Computed values

According to TASK on r²SCAN geometries, oxygen-doped P6₃mc GaN with 2.08% substitution on the nitrogen sublattice (9.2×10²⁰ dopant atoms/cm³) (periodically doped with neutral impurities, r2SCAN cell parameters from before doping, excluding SOC) (remark: not checked against measurements) has a height of the Fermi level above the conduction band bottom of 1.125 eV.

According to LAK on r²SCAN geometries, zinc-blende SiC (3C, F-43m) with 3.7% Te substitution on the Si sublattice (1.8×10²¹ dopants/cm³) (neutral dopants in a periodic supercell, lattice constants fixed at the undoped r2SCAN values, -43m site symmetry, without SOC) (remark: not checked against measurements; another form is close in energy, and other methods may prefer it) has a Fermi energy referenced to the CBM (RBA, dopant-free host, same electron density) of 1.035 eV and a density of states at the Fermi energy for a rigid-band model of the pristine host with equal electron density of 6.2e+21 per eV per cm³.